Simulation summary

| Formula | Space group | Case | Functional | Remark | m$_{e}$* [m₀] | measured |
|---|---|---|---|---|---|---|
| LuBiSc$_{2}$O$_{6}$ (lutetium bismuth scandium oxide) | #155 | - | PBE | - | 0.56 | - |
| Ga5AlAs6 | Cm | -0.75% biaxial strain in the (001) plane | PBE | - | 0.03 | - |
| ZnGeTi2O6 | R3 | -2% biaxial strain in the (0001) plane | mBJ | doubtful | 3.24 | - |
| NaLuO2 | R-3m | - | PBE | - | 0.37 | - |
| Pb2BiNbO6 | Pmm2 | - | MS2 | - | 0.57 | - |
| WMoS$_{2}$Se$_{2}$ | #6 | under biaxial strain of -3% in the (001) plane | PBE+D3(BJ) | doubtful | 0.46 | - |
| Mg$_{3}$Zn$_{2}$O$_{5}$ (magnesium zinc oxide) | #12 | - | PBEsol | - | 0.28 | - |
| PbZnO$_{2}$ (lead zinc oxide) | #129 | under biaxial strain of +2% in the (001) plane | PBEsol | doubtful: the gap is so narrow that the bands may be inverted | 0.24 | - |
| ZrGeSiN4 | Cm | - | r2SCAN | - | 0.21 | - |
| TiSiC2 | P3m1 | - | PBE | doubtful | 0.81 | - |
| 10H-zinc monosulfide | - | under biaxial strain of +3% in the (10$\bar{1}$0) plane | PBE | - | 0.16 | unstrained ZnS (phase not stated): electron mass = 0.28 m_e (300 K) |
| InGa$_{2}$Al$_{2}$P$_{5}$ (indium gallium aluminum phosphide) | #44 | under biaxial strain of -2.4% in the (010) plane | vdW-DF-cx | - | 0.31 | - |
| Li$_{5}$SbO | #216 | - | r2SCAN | - | 0.20 | - |
| CSi$_{5}$N$_{8}$ | #82 | uniaxial strain ε = -0.5% along [001] | GFN1-xTB (tight binding) | - | 0.97 | - |
| alpha-anhydrous cadmium sulfate | - | - | PBE | - | 0.43 | - |
| SnSiC2 | P63mc | +1.5% uniaxial strain along [11-20] | LDA | - | 0.36 | - |
| SiC | P63mc | +0.5% biaxial strain in the (0001) plane | GFN1-xTB (tight binding) | - | 0.57 | unstrained SiC (alpha, wurtzite, P63mc): electron mass = 0.6 m_e (300 K) |
| SnZr2SiO8 | Cmm2 | - | PBEsol | - | 1.31 | - |
| Y$_{3}$ScO$_{6}$ (yttrium scandium oxide) | #156 | - | PBE | - | 1.22 | - |
| chalcopyrite zinc germanium diphosphide | - | uniaxial strain ε = +1% along [001] | PBEsol | - | 0.35 | - |
| CdZnSe$_{2}$ (cadmium zinc selenide) | #186 | - | PBEsol | - | 0.07 | - |
| TaNbO$_{5}$ (tantalum niobium oxide) | #6 | under biaxial strain of -2% in the (001) plane | PBEsol | doubtful | 0.72 | - |
| KBiTi$_{2}$O$_{6}$ (potassium bismuth titanium oxide) | #225 | - | revPBE | - | 0.29 | - |
| SnGe$_{2}$SiO$_{8}$ | #12 | under biaxial strain of -1% in the (001) plane | PBEsol+D3 | - | 0.26 | - |